crystal & symmetry & case & theory & remark & result \\
\hline
plumbous iodide (PbI$_2$) & - & 2D slab & DFT-PBEsol & - & mean electron effective mass 0.25 electron masses \\
Pd6In & R-3 & - & DFT-r2SCAN & - & volume 15.7 Å³ per atom \\
trigonal CoAuAgSn$_2$ & P3m1 & treated as non-magnetic & SOGGA & - & volume 18.3 Å³ per atom \\
hexagonal TaAl$_2$C$_2$ & P6$_3$/mmc & - & PET-OMat-S (machine-learned potential) & without LO-TO splitting & highest zone-center phonon frequency 624 cm⁻¹ \\
orthorhombic NdGeSi & Cmcm & - & HISS & - & calculated band gap 0.00 eV \\
monoclinic TiGeO$_4$ & C2/m & - & DFT-HSE06 & - & calculated smallest direct gap 4.779 eV; median energy of the optical transitions 8.955 eV \\
cubic MgMnCoPt & P$\bar{4}$3m & - & BEEF-vdW & doubtful: it includes the strain energy of another functional's geometry & energy relative to the F-43m order 2.743 meV/atom \\
rhombohedral Sc$_2$MnTiO$_6$ & R3 & - & r²SCAN+rVV10 & - & net magnetic moment 0.50 μB per atom \\
triclinic C$_{20}$H$_{14}$P$_2$O$_2$ & P$\bar{1}$ & - & r²SCAN+D3(BJ) & doubtful: the cell isn't fully relaxed & formation energy -0.09 eV per atom \\
SiGeO4 & I-4 & - & DFT-HSE06 & - & formation energy -2.35 eV per atom \\
tetragonal Y$_2$Ga$_2$Ge$_2$N & I4/mmm & - & optB88-vdW & - & density of states within about 0.2 eV of the Fermi level 0.362 states/eV per atom \\
tetragonal BeCdGe$_2$As$_4$ & I$\bar{4}$ & - & MACE-MPA-0 (machine-learned potential) & - & shear modulus (Hill average) 25.63 GPa; Young's modulus (Hill average) 67.74 GPa; elastic constant C11 86.31 GPa; elastic constant C12 52.46 GPa; elastic constant C13 50.97 GPa; elastic constant C33 88.40 GPa \\
tetragonal holmium polonide (HoPo) & I4/mmm & +3% biaxial strain in (001), no Poisson relaxation & DFT-PBEsol & doubtful & mean distance to the nearest neighbour 3.182 Å; shortest distance from Ho to its first shell of neighbours 3.182 Å; longest distance from Ho to its first shell of neighbours 3.278 Å \\
tetragonal TiNbAs & P4/nmm & - & DFT-HSE06 & - & density of states within about 0.2 eV of the Fermi level 0.397 states/eV per atom \\
CuNCO & Pm & - & evGW0@r²SCAN & - & onset of strong absorption (10 per μm) 2.510 eV; reflectance at 589 nm 22.91 %; refractive index at 589 nm 2.837; extinction coefficient at 589 nm 0.005; refractive index at 193 nm 1.888; extinction coefficient at 193 nm 1.632 \\
monoclinic Sc$_4$AsS$_4$ & C2/m & - & DFT-r2SCAN & - & mean distance from the S site to its first shell of neighbours 2.605 Å \\
Mg2TaO3 & P-3m1 & - & SevenNet-0 (machine-learned potential) & - & volume 10.0 Å³ per atom \\
orthorhombic TaMoAuAl$_5$ & Pmm2 & - & vdW-DF-cx & - & density of states within about 0.2 eV of the Fermi level 0.307 states/eV per atom \\
Cu2AuSn & P4/mmm & - & DFT-r2SCAN & - & density 11.70 g/cm³; mean distance to the nearest neighbour 2.779 Å; lattice constant a 4.079 Å; lattice constant c 3.777 Å; mean distance from the Au site to its 12 nearest neighbours 2.814 Å \\
trigonal PbCo$_2$F$_6$ & P$\bar{3}$1m & - & DFT-HSE06 & - & net magnetic moment 0.67 μB per atom \\
orthorhombic BaLuAgS$_3$ & Cmcm & +1% (001) biaxial strain & DFT-HSE06 & - & calculated smallest direct gap 2.816 eV \\
tetragonal Cu$_2$SrSnSe$_4$ & I$\bar{4}$2m & - & DFT-r2SCAN & - & volume 25.2 Å³ per atom \\
cubic Cs$_2$InBiBr$_6$ & Fm$\bar{3}$m & +1% (001) biaxial strain & DFT-PBEsol & - & volume 40.3 Å³ per atom \\
tetragonal Ca$_2$ReO$_4$ & I4/mmm & - & DFT-PBEsol & - & density of states within about 0.2 eV of the Fermi level 0.263 states/eV per atom \\
hexagonal La$_2$PdAs$_2$ & P6$_3$/mmc & +3% (0001) biaxial strain & DFT-r2SCAN & - & energy relative to the unstrained cell 23.64 meV/atom; mean in-plane stress, positive in tension 4.879 GPa \\
orthorhombic FrKMnF$_5$ & Pmmm & +5.4% [001]/[100] shear strain & M05-2X & - & net magnetic moment 0.00 μB per atom \\
Bi3SbS2Te4 & R3m & -1.2% biaxial strain in the (0001) plane & HSE06+D3 & - & calculated band gap 1.15 eV \\
tetragonal Zn$_2$TiTe$_4$ & I$\bar{4}$2m & - & DFT-r2SCAN & - & hole mass (harmonic mean over directions) 0.498 m_e \\
Pd3Co5 & Pmm2 & - & MACE-MPA-0 (machine-learned potential) & - & lowest optical phonon at the zone centre (negative if imaginary) 74.38 cm⁻¹ \\
tetragonal PdCu$_2$Si & P4/mmm & - & WC & doubtful & mean Fermi velocity 7.575 10⁵ m/s \\
tetragonal PaAsSe & P4/nmm & - & DFT-r2SCAN & doubtful & formation energy -1.32 eV per atom \\
triclinic TeSe$_3$O & P1 & at a pressure of 1 GPa & RS-DDH & - & calculated band gap 1.37 eV \\